DFT results

Formula  Space group  System  Method  Remark  Result
bare tungsten(110)  -  reaction PhSH → S* + C6H5* + H* (in which further bonds part too; PhSH = benzenethiol), 1.13 nm² supercell, gas pressure 10 Pa  transition-state theory on rev-vdW-DF2//r2SCAN+rVV10  this method missed its lab check on sticking probabilities; a lower path may exist; other bonds change too; with estimated vibrations  log10 of the site-normalised net rate (s⁻¹) at 150 °C, parallel reactions not considered 4.4; log10 of the site-normalised net rate (s⁻¹) at 250 °C, parallel reactions not considered 4.3; log10 of the site-normalised net rate (s⁻¹) at 350 °C, parallel reactions not considered 4.3; log10 of the site-normalised net rate (s⁻¹) at 450 °C, parallel reactions not considered 4.3
Al-doped wurtzite Ga0.75Sc0.25N with Al on 8.33% of cation sites  -  stress-free, single Ga32Sc12Al4N48 special quasirandom structure, collective polarization reversal through the hexagonal-BN-like intermediate  r2SCAN+rVV10  not checked against measurements  transition-state energy for polarization switching, relative to the initial polar state 253.9 meV per formula unit; E_reversed − E_initial (dopants fixed in place) 0.5 meV per formula unit
HBr adsorbed on bare Ge(100), with buckled dimers (p(2×2))  -  coverage 0.78 per nm², reacted: split into Br (on Ge) and H (on Ge), 1 Br-H bond opened  rev-vdW-DF2//r2SCAN+rVV10  the same calculation in r2SCAN+rVV10 missed its lab check  adsorption energy of the reacted state relative to the gas-phase molecule (negative if exothermic) -1.78 eV
HF2⁻-mediated Si–Ge bond scission in the SiGe model cluster SiH2(GeH3)-GeH3 in water  -  3 extra explicit H2O, [etchant] = 1 M, associative alternative to the lowest pathway found  ωB97M-V/C-PCM//B3LYP-D4  this method missed its lab check; rough, as a constrained structure stands in for a saddle; ωB97M-V's barriers for Ge and SiGe are far above those from measured etch rates  maximum Gibbs energy rise from the reactants or any minimum to a later transition state at 25 °C 91.4 kJ mol⁻¹
reaction Ni(acac)2* → Ni(acac)* + acac* on Al/Ni-terminated NiAl(110)  -  acac: acetylacetonate  harmonic transition-state theory on rev-vdW-DF2  this method missed its lab check on barriers; no saddle was found on the path  log10(kf/s⁻¹) at 200 °C 10.7; log10(kf/s⁻¹) at 300 °C 11.3; log10(kf/s⁻¹) at 400 °C 11.7; log10 of the site-normalized backward rate constant in s⁻¹ at unit coverages, 300 °C 5.0; log10 of the reactive sticking coefficient at 300 °C 0.0
Ti in place of one Si atom 0.4 Å below the Si-terminated NbSi2(10-12) surface  -  -  RPBE on rescaled rev-vdW-DF2 geometries  the same calculation in rev-vdW-DF2 missed its lab check on pure metals  ΔE_sub (Ti from Ti(s), Si to Si(s)) 0.96 eV; solute segregation energy (zero at the corresponding site 4.1 Å deep, negative where this site is more stable) -0.03 eV
gas-phase dissociative electron attachment e⁻ + GaMeCl2 → GaMeCl⁻ + Cl  -  -  B2GP-PLYP-D3(BJ)//ωB97X-D3(BJ)  not checked against measurements  thermochemical threshold at 0 K 2.53 eV
diamond cubic elemental silicon  Fd-3m  interstitial Cl atom, charge state +1, free-carrier scattering neglected  HSE06 (partly with r2SCAN force constants) + T-matrix and Boltzmann transport  the same calculation in r2SCAN missed its lab check on dopants that give free carriers; from a small supercell, whose images affect the defect strongly; rough, as an atom is too loosely held to be harmonic  phononic thermal conductivity at 300 K with 1 × 10¹⁷ defects per cubic centimeter 174 W m-1 K-1; lattice thermal conductivity κL (300 K, 1e18 defects/cm³) 172 W m-1 K-1; phonon thermal conductivity at 300 K and a defect density of 1 × 10¹⁹ cm⁻³ 157 W m-1 K-1; lattice contribution to the thermal conductivity at 300 K with 1 × 10²⁰ defects per cm³ 102 W m-1 K-1; phononic thermal conductivity at 300 K with 1 × 10²¹ defects per cubic centimetre 42.6 W m-1 K-1
the reaction H2O2* → 2 OH* on Rh(111)  -  -  optB88-vdW//rev-vdW-DF2  the same calculation in rev-vdW-DF2 missed its lab check; the saddle is mainly another motion than the bond's breaking  activation barrier relative to the adsorbed reactant 0.03 eV; saddle-point energy with respect to the gaseous reactant -0.62 eV
3C-carborundum  -  Co incorporated on the C sublattice, 1E20 defects/cm3 of charge +1, Co shifted off its lattice site (interstitial-like, adjacent vacancy), phonon scattering by carriers not included  PBEsol (partly with r2SCAN force constants) + T-matrix and Boltzmann transport  the same calculation in r2SCAN missed its lab check on dopants that give free carriers; the defect's scattering is probably a little low; may not be converged in the phonon mesh; from a small supercell, whose images affect the defect strongly; rough, as a distortion around the defect is nearly unstable  κL at 200 K 148 W m-1 K-1; κL at 400 K 108 W m-1 K-1; κL at 600 K 84.8 W m-1 K-1
amorphous InGaZnO4 (a-InGaZnO4)  -  In atom (bonded to 5 O; 3.24 Å from the defect) at interstitial H (charge +1; as a hydroxyl; nearest metals Ga at 2.4 Å, Zn at 2.5 Å, Zn at 2.7 Å, Zn at 2.8 Å and Ga at 3.0 Å)  r2SCAN  such values missed their lab check, which had only other elements; a learned potential made the glass  ¹¹⁵In NQCC (C_Q) 343 MHz; asymmetry parameter η of the electric field gradient tensor 0.35
H-terminated Si(001)-(2×1)  -  reaction Si3H8(g) + H* → Si2H5* + SiH4(g) (exchange with a surface group; the molecule's Si atom gives one of its own H atoms to the leaving group, and takes the surface's) at a surface Ge atom next to Ge, 2.36 nm² surface cell  r2SCAN+rVV10  -  lower bound on the imaginary mode frequency at the first-order saddle point 119 cm^-1
bare copper(100)  -  reaction HfCl4 → HfCl3* + Cl* at a full inhibitor layer of aniline (bound by aniline → C6H6N* + ½ H2; 3.9 per nm²), 1.01 nm² supercell, gas pressure 10 Pa  transition-state theory on rev-vdW-DF2//r2SCAN+rVV10  not checked against measurements; the inhibitors move aside, over an unknown barrier; the top may be a constrained point on the way into the layer; with estimated vibrations  Ea(from adsorbed state, 250 °C) in the Arrhenius rate law 0.82 eV; log10 of the forward rate constant from the adsorbed state (s⁻¹) at 250 °C 5.0; decadic logarithm of the reverse reaction rate constant, k in s⁻¹, at 250 °C 5.8; log10(forward TOF / s⁻¹) at 250 °C, without the back reaction -3.4
ZrN (zirconium mononitride)  Fm-3m  Ta hopping between interstitial positions  optB86b-vdW on r2SCAN geometries  not checked against measurements  migration energy for three-dimensional diffusion 1.15 eV; dissolution energy of Ta at the rate-limiting saddle point (reference: bulk tantalum) 11.79 eV
amorphous In2O3 (a-In2O3)  -  O atom (bonded to 4 In; 2.77 Å from the defect) at an O vacancy (charge +2; the missing O was bonded to 3 In; nearest metals In at 2.5 Å, In at 2.7 Å, In at 2.8 Å, In at 2.9 Å and In at 3.6 Å)  r2SCAN  such values missed their lab check; a learned potential made the glass  ¹⁷O NMR quadrupolar coupling parameter C_Q 2.53 MHz; asymmetry parameter η of the electric field gradient tensor 0.27
van der Waals stack of 5 MoS2 monolayers in AbA-BcB-AbA-CaC-AcA registry  -  site letters run upward through the stack, cations lowercase and anions uppercase  HSE06 on r2SCAN+rVV10 geometries  not checked against measurements  E_VBM(Γ) − E_vac (top side) -5.693 eV; layer 1 contribution to the VBM (layers counted from the bottom) 10 %; layer 2 contribution to the VBM (layers counted from the bottom) 40 %; layer 3 contribution to the VBM (layers counted from the bottom) 36 %; layer 4 contribution to the VBM (layers counted from the bottom) 13 %; layer 5 contribution to the VBM (layers counted from the bottom) 2 %